Relaxed structures from a DFT study of the reaction O-H* + TiCl4 → O-TiCl3* + HCl (first ligand exchange) on GaAs(110), with one OH on each top Ga and one H on each top As

They can include metastable forms and reference structures, such as a clean host or a free molecule. Learned potentials proposed many of the starting structures, and made any amorphous part.

A slab (As30Cl4Ga30H24O12Ti), relaxed in r2SCAN+rVV10 with the first 42 atoms held:
101
Lattice="11.9803 0 0 0 11.2952 0 0 0 27.5" pbc="T T F"
H 0.693 4.458 6.005
H 4.683 4.457 6.003
H 8.671 4.458 6
H 0.688 10.106 6.002
H 4.677 10.106 6
H 8.676 10.107 6.001
O 3.862 4.509 6.504
O 7.853 4.507 6.505
O 11.853 4.505 6.507
O 3.858 10.156 6.504
O 7.857 10.155 6.505
O 11.848 10.156 6.504
H 2.028 2.266 6.864
H 6.022 2.264 6.863
H 10.014 2.266 6.864
H 2.027 7.912 6.863
H 6.022 7.912 6.863
H 10.016 7.911 6.863
Ga 0.007 5.607 7.942
Ga 4 5.609 7.94
Ga 7.993 5.608 7.94
Ga 0.006 11.257 7.94
Ga 3.999 11.257 7.94
Ga 7.994 11.256 7.94
As 2.003 1.36 8.065
As 5.997 1.359 8.065
As 9.991 1.36 8.066
As 2.004 7.007 8.065
As 5.997 7.007 8.065
As 9.991 7.006 8.065
Ga 1.995 2.848 10.015
Ga 5.989 2.847 10.014
Ga 9.982 2.848 10.015
As 0 4.254 9.992
As 3.993 4.253 9.988
As 7.986 4.253 9.988
Ga 1.995 8.495 10.015
Ga 5.989 8.495 10.014
Ga 9.983 8.493 10.014
As -0.001 9.901 9.988
As 3.993 9.901 9.988
As 7.987 9.9 9.988
Ga 3.997 0.006 11.989
Ga 11.977 0.006 11.988
As 1.998 1.416 11.993
As 5.991 1.417 11.993
As 9.982 1.412 11.994
Ga 11.973 5.649 11.996
Ga 3.992 5.651 11.995
Ga 7.99 5.651 11.988
As 1.995 7.064 11.989
As 5.989 7.065 11.994
As 9.982 7.069 11.996
Ga 7.987 11.293 11.996
Ga 9.985 2.808 13.997
Ga 1.994 2.864 13.959
Ga 5.984 2.862 13.962
As 8 4.232 13.973
As 11.964 4.243 13.991
As 3.99 4.271 14.009
Ga 1.984 8.505 13.96
Ga 6.002 8.475 13.99
Ga 9.984 8.482 13.99
As 4.001 9.901 14.003
As 7.989 9.893 14.001
As 11.972 9.904 13.988
As 1.966 1.398 15.92
As 6.026 1.408 15.93
As 1.987 7.026 15.895
As 6.029 6.97 15.93
As 10.001 6.997 15.939
Ga 3.999 0.091 15.97
As 9.987 1.325 15.967
Ga 0.02 5.593 16.037
Ga 8.032 5.556 16.018
Ga 0.015 11.215 16.05
Ga 3.988 5.62 16.072
Ga 7.974 11.22 16.055
H 4.002 9.142 17.033
H 2.022 2.319 17.103
H 5.995 2.339 17.106
H 9.993 2.262 17.144
H 1.878 7.938 17.086
H 6.125 7.889 17.118
H 9.986 7.911 17.133
O 8.004 4.321 17.343
O 0.153 9.956 17.344
O 3.801 4.393 17.391
O 7.83 9.964 17.352
O 3.999 10.051 17.363
O 0 4.464 17.452
H 0.832 4.487 17.939
H 8.492 4.591 18.127
H 4.129 4.696 18.244
H 0.295 10.299 18.233
H 7.687 10.311 18.24
Cl 3.989 1.043 18.971
Cl 3.992 7.786 19.084
Ti 3.99 10.084 19.354
Cl 2.124 10.104 20.529
Cl 5.847 10.108 20.543

A slab (As30Cl4Ga30H24O12Ti), relaxed in r2SCAN+rVV10 with the first 42 atoms held:
101
Lattice="11.9803 0 0 0 11.2952 0 0 0 27.5" pbc="T T F"
H 0.693 4.458 6.005
H 4.683 4.457 6.003
H 8.671 4.458 6
H 0.688 10.106 6.002
H 4.677 10.106 6
H 8.676 10.107 6.001
O 3.862 4.509 6.504
O 7.853 4.507 6.505
O 11.853 4.505 6.507
O 3.858 10.156 6.505
O 7.857 10.155 6.505
O 11.848 10.156 6.504
H 2.028 2.266 6.864
H 6.022 2.264 6.863
H 10.014 2.266 6.864
H 2.027 7.912 6.863
H 6.022 7.912 6.863
H 10.016 7.911 6.863
Ga 0.007 5.607 7.942
Ga 4 5.609 7.94
Ga 7.993 5.608 7.94
Ga 0.006 11.257 7.94
Ga 3.999 11.257 7.94
Ga 7.994 11.256 7.94
As 2.003 1.36 8.065
As 5.997 1.359 8.065
As 9.991 1.36 8.066
As 2.004 7.007 8.065
As 5.997 7.007 8.065
As 9.991 7.006 8.065
Ga 1.995 2.848 10.015
Ga 5.989 2.847 10.014
Ga 9.982 2.848 10.015
As 0 4.254 9.992
As 3.993 4.253 9.988
As 7.986 4.253 9.988
Ga 1.995 8.495 10.015
Ga 5.989 8.495 10.014
Ga 9.983 8.493 10.014
As -0.001 9.901 9.988
As 3.993 9.901 9.988
As 7.987 9.9 9.988
Ga 11.978 0.001 11.988
As 1.997 1.409 12.011
As 5.99 1.407 11.971
As 9.982 1.414 11.992
Ga 0.012 5.633 12.01
Ga 3.97 5.656 11.987
Ga 7.994 5.683 11.966
As 1.991 7.081 11.997
As 5.978 7.067 12.001
As 10.001 7.066 11.994
Ga 3.993 11.288 12.011
Ga 7.991 11.29 11.988
Ga 5.983 2.932 13.864
As 7.995 4.285 13.947
Ga 1.994 2.78 14.041
Ga 9.967 2.853 13.964
As 0.008 4.221 14.015
As 3.955 4.255 13.983
Ga 1.994 8.512 13.982
Ga 5.992 8.465 14.01
Ga 9.996 8.466 13.998
As 4.013 9.902 14.05
As 7.994 9.876 13.982
As 11.972 9.902 13.988
As 6.034 1.511 15.799
Ga 7.959 0.026 15.944
As 9.978 1.385 15.923
As 1.992 7.015 15.899
As 9.992 6.97 15.949
As 2 1.261 16.039
Ga 3.959 5.59 16.044
Ga 7.999 5.561 16.028
As 5.987 6.955 15.956
Ga 4.124 0.04 16.055
Ga 0.027 5.581 16.061
Ga 11.918 11.199 16.06
H 6.117 2.398 17.007
H 9.95 2.293 17.121
H 2.003 7.904 17.113
H 10.007 7.896 17.133
H 2.014 2.189 17.223
H 5.996 7.842 17.171
O 7.924 4.306 17.337
O 11.437 9.999 17.327
O 7.427 10.176 17.28
O 3.608 4.488 17.441
O 0.055 4.461 17.479
H 5.724 10.247 17.485
O 4.729 10.341 17.552
H 0.921 4.462 17.905
H 4.371 4.23 17.967
H 8.391 4.558 18.14
H 11.96 10.05 18.133
H 7.897 10.218 18.119
Cl 2.201 9.865 18.824
Cl 4.576 1.484 19.307
Ti 4.211 10.592 19.539
Cl 5.947 9.257 19.974
Cl 3.544 10.71 21.653

A slab (As30Cl4Ga30H24O12Ti), relaxed in r2SCAN+rVV10 with the first 42 atoms held:
101
Lattice="11.9803 0 0 0 11.2952 0 0 0 27.5" pbc="T T F"
H 0.693 4.458 6.005
H 4.683 4.457 6.003
H 8.671 4.458 6
H 0.688 10.106 6.002
H 4.677 10.106 6
H 8.676 10.107 6.001
O 3.862 4.509 6.504
O 7.853 4.507 6.505
O 11.853 4.505 6.507
O 3.858 10.156 6.505
O 7.857 10.155 6.505
O 11.848 10.156 6.504
H 2.028 2.266 6.864
H 6.022 2.264 6.863
H 10.014 2.266 6.864
H 2.027 7.912 6.863
H 6.022 7.912 6.863
H 10.016 7.911 6.863
Ga 0.007 5.607 7.942
Ga 4 5.609 7.94
Ga 7.993 5.608 7.94
Ga 0.006 11.257 7.94
Ga 3.999 11.257 7.94
Ga 7.994 11.256 7.94
As 2.003 1.36 8.065
As 5.997 1.359 8.065
As 9.991 1.36 8.066
As 2.004 7.007 8.065
As 5.997 7.007 8.065
As 9.991 7.006 8.065
Ga 1.995 2.848 10.015
Ga 5.989 2.847 10.014
Ga 9.982 2.848 10.015
As 0 4.254 9.992
As 3.993 4.253 9.988
As 7.986 4.253 9.988
Ga 1.995 8.495 10.015
Ga 5.989 8.495 10.014
Ga 9.983 8.493 10.014
As -0.001 9.901 9.988
As 3.993 9.901 9.988
As 7.987 9.9 9.988
Ga 11.978 0.001 11.989
As 1.997 1.408 12.009
As 5.991 1.408 11.972
As 9.982 1.414 11.991
Ga 0.012 5.633 12.01
Ga 3.97 5.656 11.987
Ga 7.993 5.682 11.967
As 1.991 7.082 11.998
As 5.977 7.067 12
As 10.001 7.065 11.995
Ga 3.994 11.29 12.009
Ga 7.991 11.29 11.989
Ga 5.983 2.929 13.868
As 7.995 4.284 13.947
Ga 1.995 2.775 14.041
Ga 9.969 2.856 13.961
As 0.011 4.222 14.014
As 3.954 4.253 13.982
Ga 1.995 8.514 13.983
Ga 5.992 8.468 14.008
Ga 9.995 8.463 14
As 4.013 9.904 14.047
As 7.995 9.877 13.982
As 11.971 9.901 13.989
As 6.033 1.509 15.805
Ga 7.963 0.032 15.943
As 9.98 1.392 15.922
As 1.994 7.018 15.9
As 2.003 1.257 16.04
Ga 3.959 5.588 16.043
Ga 7.994 5.561 16.026
As 5.985 6.956 15.952
As 9.993 6.964 15.95
Ga 4.125 0.033 16.056
Ga 0.031 5.581 16.062
Ga 11.916 11.199 16.062
H 6.117 2.396 17.014
H 9.949 2.302 17.118
H 2.008 7.905 17.117
H 10.008 7.892 17.134
H 2.011 2.204 17.208
H 5.994 7.838 17.172
O 7.904 4.308 17.336
O 11.419 9.996 17.321
O 7.44 10.185 17.284
O 3.608 4.481 17.436
O 0.081 4.46 17.479
H 5.728 10.23 17.478
O 4.733 10.313 17.537
H 0.953 4.466 17.893
H 4.367 4.236 17.974
H 11.92 10.052 18.141
H 7.955 10.185 18.096
H 8.302 4.586 18.167
Cl 2.187 9.912 18.797
Cl 4.675 1.397 19.366
Ti 4.229 10.516 19.535
Cl 5.907 9.09 19.909
Cl 3.581 10.574 21.656

A slab (As30Cl4Ga30H24O12Ti), relaxed in r2SCAN+rVV10 with the first 42 atoms held:
101
Lattice="11.9803 0 0 0 11.2952 0 0 0 27.5" pbc="T T F"
H 0.693 4.458 6.005
H 4.682 4.457 6.003
H 8.671 4.458 6
H 0.688 10.106 6.002
H 4.677 10.106 6
H 8.676 10.107 6.001
O 3.862 4.509 6.504
O 7.853 4.507 6.505
O 11.853 4.505 6.507
O 3.858 10.156 6.504
O 7.857 10.155 6.505
O 11.848 10.156 6.504
H 2.028 2.266 6.864
H 6.022 2.264 6.863
H 10.014 2.266 6.864
H 2.027 7.912 6.863
H 6.022 7.912 6.863
H 10.016 7.911 6.863
Ga 0.007 5.608 7.942
Ga 4 5.609 7.94
Ga 7.993 5.608 7.94
Ga 0.006 11.257 7.94
Ga 3.999 11.257 7.94
Ga 7.994 11.256 7.94
As 2.003 1.36 8.065
As 5.998 1.359 8.064
As 9.991 1.36 8.066
As 2.004 7.007 8.065
As 5.997 7.007 8.065
As 9.991 7.006 8.065
Ga 1.995 2.848 10.015
Ga 5.989 2.847 10.014
Ga 9.982 2.848 10.015
As 0 4.254 9.992
As 3.993 4.253 9.988
As 7.986 4.253 9.988
Ga 1.995 8.494 10.015
Ga 5.989 8.495 10.014
Ga 9.983 8.494 10.014
As -0.001 9.901 9.988
As 3.993 9.901 9.988
As 7.987 9.9 9.988
Ga 3.998 0.008 11.988
Ga 11.976 0.006 11.988
As 1.998 1.416 11.992
As 5.992 1.417 11.993
As 9.982 1.413 11.993
Ga 11.972 5.647 11.997
Ga 3.994 5.65 11.997
Ga 7.991 5.652 11.987
As 1.995 7.063 11.989
As 5.99 7.066 11.996
As 9.983 7.07 11.996
Ga 7.987 11.292 11.996
Ga 9.987 2.807 13.996
Ga 1.994 2.863 13.96
Ga 5.985 2.861 13.961
As 8.001 4.23 13.968
As 11.965 4.242 13.992
As 3.99 4.272 14.012
Ga 1.982 8.507 13.957
Ga 6.005 8.475 13.99
Ga 9.984 8.478 13.994
As 4.001 9.897 13.998
As 7.991 9.893 14.003
As 11.971 9.904 13.989
As 1.968 1.394 15.919
As 6.023 1.407 15.929
As 1.984 7.028 15.89
As 6.026 6.972 15.929
As 9.996 6.989 15.943
Ga 4 0.085 15.959
As 9.988 1.33 15.969
Ga 8.022 5.55 16.012
Ga 0.017 5.592 16.041
Ga 3.981 5.624 16.072
Ga 0.012 11.216 16.051
Ga 7.975 11.223 16.055
H 3.999 9.143 17.04
H 2.033 2.312 17.104
H 5.987 2.338 17.105
H 9.994 2.27 17.144
H 1.875 7.94 17.08
H 6.133 7.893 17.114
H 9.981 7.904 17.137
O 7.983 4.298 17.322
O 0.152 9.957 17.343
O 3.786 4.406 17.4
O 7.833 9.97 17.355
O 4.001 10.056 17.364
O 0.03 4.465 17.457
H 0.883 4.469 17.904
H 8.33 4.605 18.165
H 0.287 10.299 18.233
H 7.688 10.315 18.242
H 4.102 4.717 18.254
Cl 4.002 1.047 18.979
Cl 4.001 7.786 19.081
Ti 3.998 10.089 19.354
Cl 2.128 10.104 20.524
Cl 5.858 10.103 20.543

A slab (As30Cl3Ga30H23O12Ti), relaxed in r2SCAN+rVV10 with the first 42 atoms held:
99
Lattice="11.9803 0 0 0 11.2952 0 0 0 27.5" pbc="T T F"
H 0.693 4.458 6.005
H 4.683 4.457 6.003
H 8.671 4.458 6
H 0.688 10.106 6.002
H 4.677 10.106 6
H 8.676 10.107 6.001
O 3.862 4.509 6.504
O 7.853 4.507 6.505
O 11.853 4.505 6.507
O 3.858 10.156 6.504
O 7.857 10.155 6.505
O 11.848 10.156 6.504
H 2.028 2.266 6.864
H 6.022 2.264 6.863
H 10.014 2.266 6.864
H 2.027 7.912 6.863
H 6.022 7.912 6.863
H 10.016 7.911 6.863
Ga 0.007 5.607 7.942
Ga 4 5.609 7.94
Ga 7.993 5.608 7.94
Ga 0.006 11.257 7.94
Ga 3.999 11.257 7.94
Ga 7.994 11.256 7.94
As 2.003 1.36 8.065
As 5.997 1.359 8.065
As 9.991 1.36 8.066
As 2.004 7.007 8.065
As 5.997 7.007 8.065
As 9.991 7.006 8.065
Ga 1.995 2.848 10.015
Ga 5.989 2.847 10.014
Ga 9.982 2.848 10.015
As 0 4.254 9.992
As 3.993 4.253 9.988
As 7.986 4.253 9.988
Ga 1.995 8.495 10.015
Ga 5.989 8.495 10.014
Ga 9.983 8.493 10.014
As -0.001 9.901 9.988
As 3.993 9.901 9.988
As 7.987 9.9 9.988
Ga -0.001 0.012 11.983
Ga 3.996 0.005 11.987
Ga 7.984 0.007 11.987
As 1.998 1.421 11.999
As 5.989 1.424 11.999
As 9.982 1.419 11.998
Ga 3.992 5.65 11.994
Ga 7.99 5.645 11.993
Ga 11.973 5.646 11.997
As 1.993 7.06 11.991
As 5.992 7.059 11.993
As 9.982 7.065 11.99
Ga 9.981 2.825 14
Ga 1.989 2.868 13.971
Ga 5.996 2.869 13.974
As 3.991 4.264 14.007
As 8 4.256 14.001
As 11.965 4.255 14.005
Ga 1.974 8.478 13.978
Ga 6.011 8.46 13.993
Ga 9.981 8.503 13.963
As -0.001 9.904 13.976
As 3.998 9.86 13.971
As 7.982 9.9 13.983
Ga 4 0.044 15.893
As 1.976 1.376 15.919
As 6.018 1.386 15.927
As 1.993 7.006 15.932
As 6.016 6.978 15.949
As 9.992 7.052 15.919
As 9.986 1.322 15.952
Ga 11.963 5.627 16.044
Ga 0.008 11.205 16.041
Ga 7.978 11.209 16.046
Ga 3.997 5.604 16.065
Ga 8.037 5.604 16.056
H 10.003 2.237 17.146
H 2.078 2.269 17.125
H 5.942 2.284 17.131
H 1.937 7.938 17.11
H 6.06 7.913 17.125
H 9.996 7.973 17.107
O 0.093 9.94 17.329
O 7.891 9.941 17.331
O 3.882 4.377 17.397
O 3.995 10.225 17.399
O 8.067 4.455 17.454
O 11.76 4.508 17.461
H 8.911 4.495 17.919
H 0.561 4.469 18.022
H 4.26 4.691 18.225
H 0.397 10.273 18.182
H 7.605 10.275 18.189
Ti 3.994 9.924 19.075
Cl 3.993 7.726 19.405
Cl 2.174 10.881 19.915
Cl 5.805 10.886 19.921

A slab (As30Cl3Ga30H23O12Ti), relaxed in r2SCAN+rVV10 with the first 42 atoms held:
99
Lattice="11.9803 0 0 0 11.2952 0 0 0 27.5" pbc="T T F"
H 0.693 4.458 6.005
H 4.683 4.457 6.003
H 8.671 4.458 6
H 0.688 10.106 6.002
H 4.677 10.106 6
H 8.676 10.107 6.001
O 3.862 4.509 6.504
O 7.853 4.507 6.505
O 11.853 4.505 6.507
O 3.858 10.156 6.504
O 7.857 10.155 6.505
O 11.848 10.156 6.504
H 2.028 2.266 6.864
H 6.022 2.264 6.863
H 10.014 2.266 6.864
H 2.027 7.912 6.863
H 6.022 7.912 6.863
H 10.016 7.911 6.863
Ga 0.007 5.607 7.942
Ga 4 5.609 7.94
Ga 7.993 5.608 7.94
Ga 0.006 11.257 7.94
Ga 3.999 11.257 7.94
Ga 7.994 11.256 7.94
As 2.003 1.36 8.065
As 5.997 1.359 8.065
As 9.991 1.36 8.066
As 2.004 7.007 8.065
As 5.997 7.007 8.065
As 9.991 7.006 8.065
Ga 1.995 2.848 10.015
Ga 5.989 2.847 10.014
Ga 9.982 2.848 10.015
As 0 4.254 9.992
As 3.993 4.253 9.988
As 7.986 4.253 9.988
Ga 1.995 8.495 10.015
Ga 5.989 8.495 10.014
Ga 9.983 8.493 10.014
As -0.001 9.901 9.988
As 3.993 9.901 9.988
As 7.987 9.9 9.988
As 1.995 1.409 11.999
As 5.991 1.404 11.968
As 9.986 1.408 11.999
Ga 11.977 5.635 12.011
Ga 3.973 5.671 11.976
Ga 8.003 5.67 11.975
As 1.983 7.08 12
As 5.987 7.065 11.99
As 9.995 7.077 12.002
Ga 3.991 11.291 12.002
Ga 7.993 11.287 12
Ga 11.978 11.292 11.991
Ga 5.981 2.928 13.858
As 8.016 4.25 13.946
Ga 1.994 2.818 13.995
Ga 9.981 2.8 14.007
As 11.974 4.225 14.017
As 3.959 4.268 13.96
Ga 1.997 8.513 13.986
Ga 5.986 8.47 13.989
Ga 9.994 8.471 14.015
As 4.008 9.912 14.034
As 7.985 9.879 14.012
As 11.976 9.902 13.999
As 5.997 1.543 15.817
As 6.014 6.938 15.898
As 2.018 7.016 15.913
Ga 7.877 0.028 15.984
Ga 4.092 0.078 16.02
As 2 1.339 15.975
As 9.963 1.315 15.996
Ga 8.013 5.54 16.01
Ga 3.999 5.577 16.027
As 10.002 6.966 15.957
Ga 0.044 5.586 16.065
Ga 11.978 11.207 16.064
H 6.043 2.453 17.005
H 5.999 7.797 17.13
H 1.978 7.907 17.127
H 2.029 2.275 17.151
H 9.945 2.256 17.168
H 9.988 7.874 17.158
O 7.955 4.267 17.297
O 0.069 9.929 17.347
O 3.773 4.385 17.376
O 7.356 10.263 17.401
O 0.063 4.444 17.466
O 4.543 10.365 17.521
H 3.92 9.685 17.804
H 0.9 4.48 17.942
H 4.334 4.545 18.141
H 8.214 4.569 18.173
H 11.855 10.246 18.235
Ti 6.335 10.256 18.816
Cl 5.8 1.049 19.435
Cl 5.2 8.323 19.405
Cl 7.919 9.918 20.361

A slab (As30Cl3Ga30H23O12Ti), relaxed in r2SCAN+rVV10 with the first 42 atoms held:
99
Lattice="11.9803 0 0 0 11.2952 0 0 0 27.5" pbc="T T F"
H 0.693 4.458 6.005
H 4.682 4.457 6.003
H 8.671 4.458 6
H 0.688 10.106 6.002
H 4.677 10.106 6
H 8.676 10.107 6.001
O 3.862 4.509 6.504
O 7.853 4.507 6.505
O 11.853 4.505 6.507
O 3.858 10.156 6.504
O 7.857 10.155 6.505
O 11.848 10.156 6.504
H 2.028 2.266 6.864
H 6.022 2.264 6.863
H 10.014 2.266 6.864
H 2.027 7.912 6.863
H 6.022 7.912 6.863
H 10.016 7.911 6.863
Ga 0.007 5.608 7.942
Ga 4 5.609 7.94
Ga 7.993 5.608 7.94
Ga 0.006 11.257 7.94
Ga 3.999 11.257 7.94
Ga 7.994 11.256 7.94
As 2.003 1.36 8.065
As 5.998 1.359 8.064
As 9.991 1.36 8.066
As 2.004 7.007 8.065
As 5.997 7.007 8.065
As 9.991 7.006 8.065
Ga 1.995 2.848 10.015
Ga 5.989 2.847 10.014
Ga 9.982 2.848 10.015
As 0 4.254 9.992
As 3.993 4.253 9.988
As 7.986 4.253 9.988
Ga 1.995 8.494 10.015
Ga 5.989 8.495 10.014
Ga 9.983 8.494 10.014
As -0.001 9.901 9.988
As 3.993 9.901 9.988
As 7.987 9.9 9.988
Ga 3.996 0.007 11.986
Ga 7.985 0.006 11.988
Ga 11.978 0.011 11.984
As 1.998 1.421 11.999
As 5.99 1.423 11.999
As 9.982 1.42 11.998
Ga 3.992 5.649 11.995
Ga 7.99 5.646 11.992
Ga 11.973 5.647 11.997
As 1.993 7.06 11.991
As 5.992 7.06 11.992
As 9.982 7.065 11.991
Ga 9.982 2.825 14
Ga 1.989 2.868 13.971
Ga 5.995 2.869 13.974
As 3.991 4.265 14.008
As 8 4.255 13.998
As 11.965 4.255 14.004
Ga 1.975 8.483 13.974
Ga 6.011 8.463 13.991
Ga 9.981 8.496 13.97
As 3.999 9.864 13.97
As 7.984 9.898 13.985
As 11.977 9.903 13.977
Ga 4.001 0.045 15.893
As 1.976 1.376 15.92
As 6.019 1.387 15.928
As 1.996 7.013 15.926
As 6.016 6.98 15.947
As 9.995 7.04 15.927
As 9.987 1.324 15.954
Ga 11.975 5.623 16.045
Ga 0.009 11.205 16.042
Ga 7.98 11.21 16.047
Ga 3.996 5.608 16.065
Ga 8.033 5.598 16.052
H 10.002 2.24 17.147
H 2.076 2.269 17.126
H 5.945 2.286 17.131
H 1.935 7.943 17.104
H 6.063 7.914 17.123
H 9.993 7.963 17.114
O 0.093 9.94 17.33
O 7.895 9.943 17.334
O 3.868 4.386 17.401
O 8.037 4.433 17.438
O 3.999 10.225 17.399
O 11.823 4.498 17.462
H 0.636 4.481 18.006
H 8.838 4.511 17.967
H 4.252 4.698 18.227
H 0.394 10.274 18.183
H 7.601 10.277 18.189
Ti 3.993 9.92 19.074
Cl 3.982 7.721 19.399
Cl 2.178 10.883 19.914
Cl 5.809 10.869 19.926

A slab (As30Cl3Ga30H23O12Ti), relaxed in r2SCAN+rVV10 with the first 42 atoms held:
99
Lattice="11.9803 0 0 0 11.2952 0 0 0 27.5" pbc="T T F"
H 0.693 4.458 6.005
H 4.683 4.457 6.003
H 8.671 4.458 6
H 0.688 10.106 6.002
H 4.677 10.106 6
H 8.676 10.107 6.001
O 3.862 4.509 6.504
O 7.853 4.507 6.505
O 11.853 4.505 6.507
O 3.858 10.156 6.504
O 7.857 10.155 6.505
O 11.848 10.156 6.504
H 2.028 2.266 6.864
H 6.022 2.264 6.863
H 10.014 2.266 6.864
H 2.027 7.912 6.863
H 6.022 7.912 6.863
H 10.016 7.911 6.863
Ga 0.007 5.607 7.942
Ga 4 5.609 7.94
Ga 7.993 5.608 7.94
Ga 0.006 11.257 7.94
Ga 3.999 11.257 7.94
Ga 7.994 11.256 7.94
As 2.003 1.36 8.065
As 5.997 1.359 8.065
As 9.991 1.36 8.066
As 2.004 7.007 8.065
As 5.997 7.007 8.065
As 9.991 7.006 8.065
Ga 1.995 2.848 10.015
Ga 5.989 2.847 10.014
Ga 9.982 2.848 10.015
As 0 4.254 9.992
As 3.993 4.253 9.988
As 7.986 4.253 9.988
Ga 1.995 8.495 10.015
Ga 5.989 8.495 10.014
Ga 9.983 8.493 10.014
As -0.001 9.901 9.988
As 3.993 9.901 9.988
As 7.987 9.9 9.988
Ga 3.995 0.011 11.983
Ga 7.991 0.002 11.989
Ga 11.975 0.008 11.984
As 1.994 1.42 11.997
As 5.994 1.419 11.997
As 9.982 1.422 11.999
Ga 7.989 5.649 11.992
Ga 11.975 5.647 11.998
Ga 3.993 5.651 11.992
As 1.994 7.061 11.991
As 5.991 7.063 11.996
As 9.983 7.064 11.995
Ga 9.989 2.835 13.997
Ga 1.989 2.867 13.967
Ga 5.995 2.862 13.971
As 3.993 4.26 13.999
As 7.996 4.253 13.996
As 11.971 4.265 14.01
Ga 1.977 8.491 13.969
Ga 6.004 8.475 13.991
Ga 9.982 8.475 13.989
As 3.996 9.873 13.967
As 7.991 9.893 13.985
As 11.97 9.898 13.975
Ga 3.99 0.034 15.906
As 9.986 1.339 15.949
As 1.973 1.378 15.915
As 6.015 1.37 15.925
As 2.004 7.033 15.922
As 6.001 6.992 15.947
Ga 8.009 5.594 16.046
As 9.995 7.008 15.954
Ga -0.001 11.213 16.029
Ga 7.99 11.211 16.043
Ga 0.023 5.621 16.069
Ga 3.985 5.613 16.053
H 2.066 2.274 17.118
H 5.962 2.263 17.135
H 10.007 2.254 17.143
H 1.978 7.946 17.117
H 6.029 7.911 17.139
H 9.974 7.944 17.13
O 0.079 9.916 17.286
O 7.989 9.932 17.317
O 7.897 4.395 17.406
O 3.763 4.463 17.441
O 4.005 10.212 17.415
O 11.964 4.492 17.485
H 0.827 4.475 17.949
H 4.499 4.448 18.061
H 8.523 4.568 18.116
H 7.54 10.156 18.139
H 0.196 10.214 18.193
Ti 3.942 10.277 19.123
Cl 3.63 1.111 19.631
Cl 2.266 9.018 19.835
Cl 5.884 9.562 19.932
